Simulation summary

| formula | system | method | remark | result |
|---|---|---|---|---|
| amorphous In2O3 | O atom (bonded to 4 In at 2.08 to 2.33 Å), defect-free, quenched sample 5 | HSE06 on r2SCAN geometries | such values missed their lab check; a learned potential made the glass | quadrupole coupling C_Q of ¹⁷O 2.16 MHz |
| amorphous InZnO_x (In/Zn = 1/5) | O atom (bonded to 2 In and 1 Zn; 3.19 Å from the defect) at an O vacancy holding two H (charge 0; as two H on metals; the missing O was bonded to 2 In and 2 Zn; nearest metals Zn at 1.9 Å, In at 2.2 Å, In at 2.5 Å, Zn at 2.7 Å and Zn at 3.6 Å) | r²SCAN | such values missed their lab check; a learned potential made the glass | quadrupole coupling C_Q of ¹⁷O 5.02 MHz; field-gradient asymmetry η 0.39 |
| amorphous GaZnO_x (Ga/Zn = 1/1) | O atom (bonded to 2 Ga and 1 Zn; 2.53 Å from the defect) at an O vacancy holding two H (charge 0; as two H on metals; the missing O was bonded to 2 Ga and 1 Zn; nearest metals Ga at 1.8 Å, Ga at 1.9 Å, Zn at 2.4 Å, Zn at 2.6 Å and Ga at 3.4 Å) | HSE06 on r2SCAN geometries | such values missed their lab check; a learned potential made the glass; includes a lasting rearrangement of the glass | quadrupole coupling C_Q of ¹⁷O 4.61 MHz |
| a-InGaZnO (In:Ga:Zn = 3:2:1) | O atom (bonded to 1 In, 1 Ga and 1 Zn at 1.84 to 2.05 Å), non-defective cell, melt-quench realization 5 | HSE06 on r2SCAN geometries | such values missed their lab check; a learned potential made the glass | quadrupole coupling C_Q of ¹⁷O 5.64 MHz |
| amorphous In-Ga oxide (In:Ga = 3:1) | O atom (bonded to 4 In at 2.15 to 2.37 Å), defect-free, quenched sample 6 | HSE06 on r2SCAN geometries | such values missed their lab check; a learned potential made the glass | quadrupole coupling C_Q of ¹⁷O -2.43 MHz |
| a-InGaZnO (In:Ga:Zn = 2:1:2) | O atom (bonded to 3 In and 1 Zn at 2.10 to 2.22 Å), non-defective cell, melt-quench realization 5 | HSE06 on r2SCAN geometries | such values missed their lab check; a learned potential made the glass | quadrupole coupling C_Q of ¹⁷O -2.81 MHz |
| a-InGaZnO (In:Ga:Zn = 1:4:1) | O atom (bonded to 1 In, 1 Ga and 1 Zn at 1.86 to 2.06 Å), non-defective cell, melt-quench realization 7 | HSE06 on r2SCAN geometries | such values missed their lab check; a learned potential made the glass; the sign means little, as η is near 1 | quadrupole coupling C_Q of ¹⁷O 4.07 MHz |
| amorphous In-Ga oxide (In:Ga = 2:1) | O atom (bonded to 3 In and 1 Ga; 2.57 Å from the defect) at an O vacancy with one H 2.8 Å away (charge -1; as H on metal; the missing O was bonded to 2 In and 2 Ga; the metals nearest to the vacant site are In at 1.8 Å, Ga at 1.9 Å, In at 2.2 Å, Ga at 2.5 Å and Ga at 3.6 Å) | r²SCAN | such values missed their lab check; a learned potential made the glass; metals trap two of the electrons, and in HSE06 such forms are almost never as stable as charge +1; includes a lasting rearrangement of the glass | quadrupole coupling C_Q of ¹⁷O -3.04 MHz; field-gradient asymmetry η 0.70 |
| amorphous In-Ga oxide (In:Ga = 1:1) | O atom (bonded to 2 In and 1 Ga; 3.33 Å from the defect) at an O vacancy holding two H (charge +2; as one H on metal and a hydroxyl; the missing O was bonded to 3 In and 1 Ga; nearest metals In at 2.0 Å, In at 2.2 Å, Ga at 2.4 Å, In at 2.8 Å and In at 3.8 Å) | HSE06 on r2SCAN geometries | such values missed their lab check; a learned potential made the glass | quadrupole coupling C_Q of ¹⁷O 5.05 MHz |
| a-InGaZnO (In:Ga:Zn = 4:2:3) | O atom (bonded to 3 In and 1 Zn; 2.56 Å from the defect) at an O vacancy with one H 3.5 Å away (charge -1; as H on metal; the missing O was bonded to 3 In and 1 Zn; the metals nearest to the vacant site are In at 1.9 Å, In at 2.2 Å, In at 2.2 Å, In at 2.4 Å and Zn at 2.9 Å) | r²SCAN | such values missed their lab check; a learned potential made the glass; it may ionize in a larger cell; metals trap two of the electrons, and in HSE06 such forms are almost never as stable as charge +1; the sign means little, as η is near 1 | quadrupole coupling C_Q of ¹⁷O -3.10 MHz; field-gradient asymmetry η 0.91 |
| amorphous InGaO_x (In/Ga = 1/2) | O atom (bonded to 1 In and 2 Ga; 3.53 Å from the defect) at an O vacancy (charge +2; the missing O was bonded to 1 In and 2 Ga; nearest metals Ga at 2.0 Å, Ga at 2.3 Å, In at 2.5 Å, Ga at 2.9 Å and Ga at 3.1 Å) | HSE06 on r2SCAN geometries | such values missed their lab check; a learned potential made the glass | quadrupole coupling C_Q of ¹⁷O 4.64 MHz |
| amorphous InGaZnO4 of low density (5.53 g/cm³) | O atom (bonded to 1 Ga and 2 Zn; 3.67 Å from the defect) at interstitial H (charge +1; as a hydroxyl; nearest metals Ga at 2.3 Å, Zn at 2.3 Å, Zn at 2.7 Å, Ga at 2.8 Å and In at 3.0 Å) | r²SCAN | such values missed their lab check; a learned potential made the glass | quadrupole coupling C_Q of ¹⁷O 5.92 MHz; field-gradient asymmetry η 0.38 |
| a-InGaZnO (In:Ga:Zn = 4:1:1) | O atom (neighbours In at 2.08 Å (which has 4 O), In at 2.19 Å (5 O), In at 2.22 Å (5 O); 2.12 Å from the defect) at an O vacancy with one H 4.0 Å away (charge -1; as H on metal; the missing O was bonded to 4 In; the metals nearest to the vacant site are In at 1.7 Å, In at 1.9 Å, In at 2.0 Å, Zn at 3.7 Å and Ga at 3.8 Å) | r²SCAN | such values missed their lab check; a learned potential made the glass; metals trap two of the electrons, and in HSE06 such forms are almost never as stable as charge +1 | quadrupole coupling C_Q of ¹⁷O 5.89 MHz; field-gradient asymmetry η 0.17 |
| amorphous Ga2O3 | O atom (bonded to 3 Ga; 2.30 Å from the defect) at an O vacancy holding two H (charge 0; as two H on metals; the missing O was bonded to 3 Ga; nearest metals Ga at 1.7 Å, Ga at 2.1 Å, Ga at 2.9 Å, Ga at 3.2 Å and Ga at 3.5 Å) | HSE06 on r2SCAN geometries | such values missed their lab check; a learned potential made the glass | quadrupole coupling C_Q of ¹⁷O 5.63 MHz |
| amorphous In-Ga-Zn oxide (In:Ga:Zn = 1:1:2) | O atom (bonded to 2 In and 2 Zn; 3.33 Å from the defect) at an O vacancy (charge +2; the missing O was bonded to 4 Zn; nearest metals Zn at 2.2 Å, Zn at 2.5 Å, Zn at 2.6 Å, Ga at 3.3 Å and Ga at 3.6 Å) | HSE06 on r2SCAN geometries | such values missed their lab check; a learned potential made the glass | quadrupole coupling C_Q of ¹⁷O -2.40 MHz |
| a-InGaZnO (In:Ga:Zn = 2:3:1) | O atom (neighbours Ga at 2.01 Å (which has 4 O), Zn at 2.07 Å (4 O), In at 2.18 Å (4 O), In at 2.25 Å (6 O); 1.93 Å from the defect) at an O vacancy with one H 4.2 Å away (charge -1; as H on metal; the missing O was bonded to 2 In and 2 Ga; the metals nearest to the vacant site are In at 1.6 Å, Zn at 1.8 Å, Ga at 1.9 Å, Ga at 3.1 Å and Ga at 3.6 Å) | r²SCAN | such values missed their lab check; a learned potential made the glass; it may ionize in a larger cell; metals trap two of the electrons, and in HSE06 such forms are almost never as stable as charge +1 | quadrupole coupling C_Q of ¹⁷O 2.49 MHz; field-gradient asymmetry η 0.24 |